First-principles data

compound	space group	system	functional	result
VFe₂	No. 139	-	DFT (r2SCAN)	real permittivity ε′ at 633 nm 7.0; imaginary part of the dielectric function at 633 nm 22
Ca₂Zn₇Al	No. 115	-	DFT (r2SCAN)	plasma frequency 6.46 eV; root mean square (RMS) electron velocity on the Fermi surface 8.49 ×10⁵ m/s; product of electrical resistivity ρ and carrier mean free path λ 10.4 ×10⁻¹⁶ Ω m²; smallest intraband plasma frequency 5.61 eV; ω_p,max 6.85 eV; resistivity scaling figure of merit ρλ for the best axis 9.01 ×10⁻¹⁶ Ω m²
Sr₂IrCu₃Sn₄	No. 115	193Ir Mössbauer spectrum	DFT (r2SCAN)	δ(Ir) relative to metallic Ir -0.19 mm/s
Sc₂PuI₆	No. 12	-	hybrid DFT (HSE06)	computed minimum vertical gap between the valence and conduction bands 0.56 eV
Eu2NiO4	I4/mmm	-	r2SCAN+U	shortest Ni–O distance 1.87 Å; shortest Eu–O distance 2.29 Å
Zn3OF4	Cc	-	r2SCAN shifted to the HSE06 gap	long-wavelength index of refraction 1.62; high-frequency relative permittivity 2.64; index of refraction at 589 nm 1.64; birefringence in the long-wavelength limit 0.038; Δn at 589 nm 0.038; Abbe number V_d 43
BPN₃H₉	No. 14	-	r2SCAN+SOC	r2SCAN gap with SOC 5.68 eV
Zr₃FeCo₈	No. 160	-	DFT (r2SCAN)	density of states at the Fermi energy 0.67 per eV per atom